| formula | symmetry | case | method | ionization energy [eV] |
|---|---|---|---|---|
| (0 1 0) BaO3Se surface | P2_1/m, monoclinic | 11.3 Å film | HSE06@PBE | 7.1 |
| ordered W0.8Mo0.2S2 | Cm, monoclinic | ultrathin sheet, 1 layer | PBE+D3(BJ) | 5.7 |